DFT results

| Crystal | Functional | Remark | Result |
|---|---|---|---|
| R-3c Al2O3(0001) on P42/mmc PtS(112), fit 2 | r2SCAN+rVV10 | - | work of separation 1.16 J/m2; shortest interatomic distance across the interface 2.27 Å; interfacial dipole energy -0.161 eV |
| Cu3Au(100) (Pm-3m)/ZnS(100) (F-43m) stack, coincidence cell 2 | r2SCAN+rVV10 | this method failed a lab check: work of separation | work of separation 1.81 J/m2 |